Computed values

transition-state theory on optB88-vdW//r2SCAN+rVV10 predicts that the reaction [C5H7O2]* + MoF6 → F* + [C5H7O2]MoF5* at a full inhibitor layer of acetylacetone (enol) (bound by Hacac → C5H7O2* + ½ H2; 2.7 per nm²) on clean W(110) (1.48 nm² surface unit cell, gas-phase pressure of 10 Pa) (remark: not checked against measurements; each molecule is taken to wait as the bound ion; from a constrained structure, not a true saddle; its electronic state is in doubt; the adsorbed precursor is ionized, so this holds only at about one per cell; the product can fall back, so it assumes a further step that takes 1 s; with estimated vibrations) has a log10 of the net rate per site in s⁻¹, ignoring competing reactions (250 °C) of -8.2, a log10 of the net rate per site in s⁻¹, ignoring competing reactions (400 °C) of -8.6 and a log10 of the net rate per site in s⁻¹, ignoring competing reactions (550 °C) of -9.3. transition-state theory on rev-vdW-DF2//r2SCAN+rVV10 predicts that the reaction O-H* + SiH2I2 → O-SiH2I* + HI at a full inhibitor layer of (dimethylamino)trimethylsilane (bound by SiMe3(NMe2) + H* → SiC3H9* + C2H7N; 0.7 per nm²) on methylated amorphous SiO2 as a model for SiOCH, with 2.8 Si–CH3 nm⁻² and 1.4 OH nm⁻² (1.45 nm² surface unit cell, gas-phase pressure of 10 Pa) (remark: not checked against measurements; one patch of a glass that a learned potential made; the slab may have a lower form; with estimated vibrations) has a log10 of the net rate per site in s⁻¹, ignoring competing reactions (250 °C) of -9.8, a log10 of the net rate per site in s⁻¹, ignoring competing reactions (400 °C) of -7.9 and a log10 of the net rate per site in s⁻¹, ignoring competing reactions (550 °C) of -6.6.